## brookite TiO<sub>2</sub>, biaxial ε<sub>∥</sub> = +0.8%, (010) plane
DFT-PBEsol results
cell parameter a: 5.167 Å
lattice parameter b: 9.091 Å
lattice constant c: 5.487 Å
density ρ: 4.117 g/cm3
mean nearest-neighbour distance: 1.881 Å
minimum first-shell distance around O: 1.863 Å
experiment: TiO2 (oP24, Pbca): a = 9.19 Å (on the paper's own axes); unstrained TiO2 (brookite, Pbca): density = 4.119 g/cm³ (X-ray density)